Computed values

| crystal | space group | functional | result | expt. |
|---|---|---|---|---|
| Sr2GaSbO6 | I4/m | r2SCAN meta-GGA | high-frequency dielectric constant 3.99; ionic dielectric constant 13.5; refractive index 2.00; linear birefringence 0.007; reflectivity below the band gap 0.111; electronic dipole polarizability 14.5 Å³ per formula unit | - |
| orthorhombic nickel chromate (NiCrO$_{4}$) | No. 63 | r²SCAN+U and HSE06 | high-frequency dielectric constant 4.51; ionic dielectric constant 2.93; refractive index 2.12; linear birefringence 0.191; reflectivity below the band gap 0.129; electronic dipole polarizability 8.91 Å³ per formula unit | - |
| triclinic IrLi$_{4}$O$_{5}$ | No. 2 | PBEsol+U | high-frequency dielectric constant 8.04; ionic dielectric constant 13.3; refractive index 2.84; linear birefringence 0.641; reflectivity below the band gap 0.229; electronic dipole polarizability 14.6 Å³ per formula unit | - |
| Cs2KTbCl6 | Fm-3m | HSE06 hybrid DFT | high-frequency dielectric constant 2.49; refractive index 1.58; linear birefringence 0.000; reflectivity below the band gap 0.050; electronic dipole polarizability 27.1 Å³ per formula unit | - |
| CaInNbO5 | C2/c | HSE06 hybrid DFT | high-frequency dielectric constant 3.83; refractive index 1.96; linear birefringence 0.072; reflectivity below the band gap 0.105; electronic dipole polarizability 14.0 Å³ per formula unit | - |
| winstanleyite (titanium tellurite) | - | HSE06 hybrid DFT | high-frequency dielectric constant 4.73; refractive index 2.18; linear birefringence 0.000; reflectivity below the band gap 0.137; electronic dipole polarizability 22.4 Å³ per formula unit | refractive index 2.34 (winstanleyite, at 589 nm) |
| monoclinic TaMgLaSrO$_{6}$ | No. 7 | HSE06 hybrid DFT | high-frequency dielectric constant 3.96; refractive index 1.99; linear birefringence 0.023; reflectivity below the band gap 0.110; electronic dipole polarizability 15.1 Å³ per formula unit | - |
| Ta2MoO6 | P-31m | HSE06 hybrid DFT | high-frequency dielectric constant 6.94; refractive index 2.63; linear birefringence 0.433; reflectivity below the band gap 0.202; electronic dipole polarizability 17.0 Å³ per formula unit | - |